Computed values

With HISS, we obtain for oxygen vacancy (V_O) in amorphous indium tin oxide with In:Sn = 1:1 (remark: a learned potential made the glass; leaves out levels buried in the valence band; some of its traps are shallow in r2SCAN, and may ionise in a larger cell) a σ of the occupied KS defect level over sites, charge 0 of 0.36 eV.
With HISS + transition-state theory with r²SCAN prefactors, we obtain for interstitial hydrogen in amorphous indium zinc oxide (In:Zn = 2:1) (independent structural model 8 with 168 atoms) (remark: a learned potential made the glass; the activation energy is too high, to judge by measurements; corrected for the glass's own relaxation) a common logarithm of the pre-exponential diffusion constant D₀ in cm² s⁻¹, charge state +1, 100 to 400 °C of -0.4.
With HSE06, we obtain for a Nb substitutional on Ga in ordered Ga₀.₅Al₀.₅Sb [P-4m2] (ordered alloy) an only stable charge state of 0.00 e.
Calculations on the recoil ejection of Cl from the surface of molybdenum (110) (clean starting surface, added chlorine coverage 10.7 nm⁻²) (outward normal impulse on an outermost chlorine atom bound to 1 surface molybdenum atom, 0.84 nm² simulation cell at 0 K) with r²SCAN molecular dynamics (remark: this method missed its lab check on differences between elements' cohesive energies; the fragment may still share charge with the slab where its flight was stopped) yield a threshold energy for recoil ejection of 3.33 eV and a minimum recoil energy for ejection over the removal energy at frozen geometry of 1.00.
Calculations on the gas-phase oxygen transfer Rh(Me-amd)(CO)2 + N2O → RhO(Me-amd)(CO)2 + N2 (Me-amd: N,N'-dimethylacetamidinate) with PW6B95-D3(BJ)//ωB97X-D3(BJ) (remark: the same calculation in ωB97M-V missed its lab check on activation energies; part of the path wasn't followed, so the barrier may be higher; a far lower saddle may exist) yield a ΔH‡ (298 K, singlet path, vs. separated reactants) of 180.4 kJ/mol.
Calculations on AlP (F-43m) with Si replacing 3.12% of the Al atoms (7.6×10²⁰ cm⁻³) (neutral dopants arranged periodically, fixed undoped r2SCAN cell, without spin-orbit interaction) with TASK on r²SCAN geometries (remark: not checked against measurements) yield a Fermi energy measured from the bottom of the conduction band for rigid filling of the undoped host bands with as many electrons of 0.370 eV and a rigid-band DOS at E_F of the host at the same n-type carrier concentration of 3.5e+21 per eV per cm³.
Calculations on the InP(110)-supported In_3 cluster (bare support) (most favorable lying-down configuration) with r²SCAN+rVV10 (remark: the flat form isn't level) yield a min. d(In–In), intracluster of 3.10 Å, a shortest distance to a surface P atom of 2.69 Å, a cluster net charge from Bader analysis of 1.01 e, a net Hirshfeld spin moment of the cluster of 0.4 μB and an adhesion energy from a single-point free-cluster reference at the supported geometry (positive if bound) of 4.34 eV.
With PBEsol, we obtain for the band of the symmetric N-C stretch of CH3 bonded to N (one mode per cell) at the reacting site before the step SiMe3* → SiMe2* + Me* (earlier: SiMe3(NMe2) dissociates at its bond to NMe2) on clean Ir(111) surface (cell area 1.0 nm²) (remark: such values missed their lab check in r2SCAN+rVV10) an ω_harm of 917 1/cm.